Computed values

## Co₂Ni₂Cu₃ in R3m
r2SCAN+rVV10 results
remark: doubtful: it includes the strain energy of another functional's geometry
ΔE_f: 0.05 eV/atom

## ordered LiBr₀.₅I₀.₅ in I4̄2d
PBEsol results
bulk modulus B_0: 18 GPa

## Y2SSe2 in R3m
GW (G₀W₀@r2SCAN) results
calculated energy band gap: 3.20 eV

## Sr2NbN3 in C2/c, (001) surface, 6.2 Å film
r²SCAN results
E_vac − E_VBM: 3.88 eV